Computed values

rhombohedral zinc monoxide (R3m) by DFT-r2SCAN -> maximum TSM electromechanical coupling k² 13.4 %, maximum clamped-film piezoelectric constant e_31,f 1.16 C/m2, maximum harvesting FOM (e_31,f)²/(ε_0ε_r) 15.0 GPa
rhombohedral Sn₂Ru₃Nb₂ (R3m) by DFT-r2SCAN -> maximum TSM electromechanical coupling k² 3.7 %, maximum clamped-film piezoelectric constant e_31,f 2.02 C/m2, maximum harvesting FOM (e_31,f)²/(ε_0ε_r) 7.6 GPa
Ti2Ni2GaSb (I-42d) by DFT-r2SCAN -> maximum TSM electromechanical coupling k² 0.8 %, maximum clamped-film piezoelectric constant e_31,f 0.47 C/m2, maximum harvesting FOM (e_31,f)²/(ε_0ε_r) 0.88 GPa
hexagonal AuCuY₂O₄ (P6̄m2) by DFT-r2SCAN -> maximum TSM electromechanical coupling k² 0.1 %, maximum clamped-film piezoelectric constant e_31,f 0.08 C/m2, maximum harvesting FOM (e_31,f)²/(ε_0ε_r) 0.06 GPa
tetragonal SnInCuSe₄ (I4̄) by r²SCAN+rVV10 and r²SCAN -> maximum TSM electromechanical coupling k² 2.0 %, maximum clamped-film piezoelectric constant e_31,f 0.27 C/m2, maximum harvesting FOM (e_31,f)²/(ε_0ε_r) 0.65 GPa
14H-carborundum (P3m1) by DFT-r2SCAN -> maximum TSM electromechanical coupling k² 0.0 %, maximum clamped-film piezoelectric constant e_31,f 0.02 C/m2, maximum harvesting FOM (e_31,f)²/(ε_0ε_r) 0 GPa
CuFeSe2 (P-42m) by r²SCAN and PBEsol+U -> maximum TSM electromechanical coupling k² 0.6 %, maximum clamped-film piezoelectric constant e_31,f 0.24 C/m2, maximum harvesting FOM (e_31,f)²/(ε_0ε_r) 0.4 GPa
SrCaP2 (P-62m) by r²SCAN+rVV10 and r²SCAN -> maximum TSM electromechanical coupling k² 0.4 %, maximum clamped-film piezoelectric constant e_31,f 0.14 C/m2, maximum harvesting FOM (e_31,f)²/(ε_0ε_r) 0.23 GPa
monoclinic Hf₃O₃N₂ (Cm) by DFT-r2SCAN -> maximum TSM electromechanical coupling k² 0.5 %, maximum clamped-film piezoelectric constant e_31,f 0.31 C/m2, maximum harvesting FOM (e_31,f)²/(ε_0ε_r) 0.56 GPa
cubic Cr₄CoMgO₈ (F4̄3m) by r²SCAN+U and HSE06 -> maximum TSM electromechanical coupling k² 0.2 %, maximum clamped-film piezoelectric constant e_31,f 0.14 C/m2, maximum harvesting FOM (e_31,f)²/(ε_0ε_r) 0.24 GPa
monoclinic GaAgTeS (Cc) by r²SCAN+rVV10 and r²SCAN -> maximum TSM electromechanical coupling k² 2.6 %, maximum clamped-film piezoelectric constant e_31,f 0.34 C/m2, maximum harvesting FOM (e_31,f)²/(ε_0ε_r) 1.3 GPa
triclinic CrGaMn₂O₆ (P1) by r²SCAN+U and HSE06 -> maximum TSM electromechanical coupling k² 8.4 %, maximum clamped-film piezoelectric constant e_31,f 1.11 C/m2, maximum harvesting FOM (e_31,f)²/(ε_0ε_r) 9.7 GPa